First-principles data

hybrid DFT (HSE06) predicts that a neutral Se vacancy (site 3 of 4) in CdZnSSe (space group R3m) (48-atom cell, from the pure elements) (remark: doubtful: it includes the strain energy of another functional's geometry) has a defect formation energy of 2.19 eV.
hybrid DFT (HSE06) predicts that a (100) slab of Hf7Zr3 (space group Immm) (t_film = 9.6 Å) (remark: doubtful: it includes the strain energy of another functional's geometry) has a surface energy σ of 1.77 J/m2.
rVV10 gives a slab cut parallel to the (110) plane of BeGeN2 (approximately 7 Å thick, indexed in the ordered unit cell, with Ca on the outermost Be sites) an ionisation energy of 2.95 eV.
DFT (r2SCAN) predicts that Zn(Ga) (next to 1 In, 2 S and 1 Se) in a sheet of In3Ga3SSe5 (substituted fraction x = 1/9) has a conduction band minimum below the vacuum level of 5.53 eV.
DFT (r2SCAN) predicts that neutral Sc(Bi) in Sc10Ga3Bi3 (space group P-62m) (simulation box of 32 atoms) has an average outward displacement of the defect's nearest neighbors of -0.040 Å and a greatest distance moved by any host atom of 0.228 Å.
hybrid DFT (HSE06) predicts that a (100) slab of Pt3In (space group I4/mmm) (t_film = 4.1 Å) (remark: doubtful: it includes the strain energy of another functional's geometry) has a surface energy σ of 1.62 J/m2.
rigid-ion Morse (force field) gives Mg2GeO4 (space group P-3m1) a VRH shear modulus G of 47.98 GPa, a polycrystalline Young's modulus (Hill) of 125.4 GPa, a C11 of 146.2 GPa, a C12 of 79.87 GPa, a C13 of 62.08 GPa and a C33 of 308.1 GPa. Experimentally, Mg2GeO4 (spinel, Fd-3m) has a shear modulus of 110 GPa (single crystal, 298 K).
HISS gives the (11-20) surface of CdSnS2 (space group P63mc) (6.0 Å film) an ionisation energy of 5.74 eV.
r2SCAN+SOC predicts that Mo(Ta) in Zr2TaWC4 (space group P2/m) (substituted fraction x = 1/4) has a DOS near EF (about ±0.4 eV) of 0.296 states/eV per atom.
DFT (r2SCAN) gives neutral H(i) in FeSeS (space group P2_13) (pure-element reservoirs, 24-atom supercell) a defect formation energy of 1.67 eV.
r2SCAN+D3(BJ) predicts that MgMoPd6 (space group P4/mmm) has a DOS near EF (about ±0.4 eV) of 0.543 states/eV per atom.
optB88-vdW gives Pd2Au16In9 (space group Cm) (dopants far apart) a DOS near EF (about ±0.4 eV) of 0.327 states/eV per atom.
rSCAN gives a (100) slab of Y2VAsO8 (space group I-4m2) (t_film = 7.1 Å) (remark: doubtful: it includes the strain energy of another functional's geometry) a surface energy σ of 0.66 J/m2.
rev-vdW-DF2 predicts that neutral V(Se) in α-Bi2SeO5 (pure-element reservoirs, 32-atom supercell) has a defect formation energy of 6.26 eV.
DFT (r2SCAN) gives a (111) slab of MnSb2 (space group Pa-3) (t_film = 7.5 Å) a net magnetization of 1.13 μB per atom.
MACE-MPA-0 (machine-learned potential) predicts that Zn3Si2GeP6 (space group C2) has an E_f of -0.27 eV atom⁻¹.
hybrid DFT (HSE06) gives Co(Ru) (14-fold site) in NbRu2RhAl2 (space group P4mm) (substituted fraction x = 1/8) a DOS near EF (about ±0.4 eV) of 0.352 states/eV per atom.
r2SCAN+SOC predicts that Y4SbAsSe2 (space group P2/m) has a DOS near EF (about ±0.4 eV) of 0.336 states/eV per atom.
hybrid DFT (HSE06) gives neutral Se(Te) (next to 3 Cd and 1 Zn) in Cd3ZnSeTe3 (space group Pm) (pure-element reservoirs, 32-atom supercell) (remark: doubtful: it includes the strain energy of another functional's geometry) a defect formation energy of -0.41 eV.
hybrid DFT (HSE06) predicts that BaV2O6 (space group P2_1/c) has a calculated energy band gap of 3.62 eV.
r2SCAN+D3(BJ) gives Bi4Se3SCl4 (space group Pm) (remark: doubtful: the cell and its end members may not have kept one structure) a mixing energy relative to BiSCl and BiSeCl in the Pnma structure of 3.213 meV per atom.
hybrid DFT (HSE06) predicts that the (11-20) surface of LaAuO (space group R-3m) (8.1 Å film) has a calculated energy band gap of 1.31 eV.
hybrid DFT (HSE06) gives neutral Si(Pd) in ZrPdSi (space group Pnma) (pure-element reservoirs, 24-atom supercell) (remark: doubtful: it includes the strain energy of another functional's geometry) a defect formation energy of 2.00 eV.
SOGGA gives a (10-10) slab of CaScSe2 (space group R-3m) (t_film = 6.8 Å) a DOS near EF (about ±0.2 eV) of 0.782 states/eV per atom.
Tersoff (force field) predicts that SiGe2 (space group C222_1) has a Debye temperature from elastic constants of 274.9 K.
SevenNet-0 (machine-learned potential) predicts that Rh3Ru5 (space group P2/m) has an E_f of 0.04 eV atom⁻¹.
PET-OMat-S (machine-learned potential) predicts that Ti2RuAu (space group P4/mmm) has an E_f of -0.52 eV atom⁻¹.
vdW-DF3-opt2 gives a (110) slab of V2MoPd (space group P4/mmm) (t_film = 8.7 Å) an E_vac − EF of 4.84 eV.
PET-OMat-S (machine-learned potential) gives ZrAu2Al2 (space group P4/nmm) a mean atomic volume of 18.5 Å3/atom.
HSE06+D3(BJ) gives Bi2Se3 (space group Cm) a calculated energy band gap of 0.69 eV. As measured, Bi2Se3 (phase not stated) has a band gap of 0.3 eV (bulk, approximate).
DFT (r2SCAN) predicts that Ga(Zn) (14-fold site) in LaPd4Zn8 (space group C2/m) (substituted fraction x = 1/16) has a DOS near EF (about ±0.4 eV) of 0.423 states/eV per atom.
TM gives V2Ta3Nb2C7 (space group R3m) a DOS near EF (about ±0.4 eV) of 0.394 states/eV per atom.